Computed values

When B₅PAs₂Sb₂ in Imm2, no. 44 is calculated with DFT-PBEsol, the volume is 14.7 Å3/atom.
When In7P2As3Sb2 in R3m is calculated with GFN1-xTB (tight binding), the volume is 29.3 Å3/atom.